Tb4FeGa12 [Im-3m] | DFT (r2SCAN) | width of the hyperbolic range of photon energy 0.00 eV | chroma C* 1 | lightness L* 83 | redness a* 0.00 | yellowness b* -1 | least plasma energy over polarisations 4.08 eV
Zn2VO4 [Imma] | Boltzmann equation in r²SCAN+U | share of the lattice thermal conductivity that is tunnelling between modes at 300 K by the Boltzmann equation in r2SCAN+U 9.61 % | mean width of the phonons, as a share of their frequency, at 300 K by the Boltzmann equation in r2SCAN+U 3.62 %